First-principles data

r2SCAN + T-matrix and Boltzmann transport predicts that a Pd substitutional on Si in 3C-silicon carbide (space group F-43m) (charge +2, no free-carrier scattering, 1e20 defects/cm³) (remark: this method missed its lab check on dopants that give free carriers; the defect's scattering is probably a little low; may not be converged in the phonon mesh) has a lattice thermal conductivity at 300 K (free paths limited by boundaries to 20 nm) of 29.6 W/(m K), a lattice thermal conductivity at 300 K (free paths limited by boundaries to 100 nm) of 64.0 W/(m K) and a lattice thermal conductivity at 300 K (free paths limited by boundaries to 1000 nm) of 102 W/(m K).